1. skutterudite CeOs4P12: LAK spin moment of Ce 0.74 μB
2. CeVO4 [I4_1/amd, no. 141]: rVV10 spin moment of Ce 0.74 μB
3. Ce3Pd3Bi4 [I-43d, no. 220]: vdW-DF3-opt2 spin moment of Ce 0.00 μB
4. CeCu2Si2 [I4/mmm, no. 139]: vdW-DF3-opt2 spin moment of Ce 0.45 μB [lab value: ordered moment = 0.1 μB (ThCr2Si2 type, for Ce, A-type, slight Si excess, spin-density wave, approximate)]